| Compound | System | Theory | Remark | C_Q(¹⁷O) [MHz] |
|---|---|---|---|---|
| amorphous InGaZnO4 of low density (5.53 g/cm³) | O atom (bonded to 4 In; 2.54 Å from the defect) at interstitial H (charge -1; as a hydroxyl; nearest metals In at 2.5 Å, Ga at 2.6 Å, In at 2.8 Å, In at 2.8 Å and Zn at 2.9 Å) | LAK on r²SCAN geometries | such values missed their lab check; a learned potential made the glass; it may ionize in a larger cell; metals trap two of the electrons, and in HSE06 such forms are almost never as stable as charge +1 | -1.47 |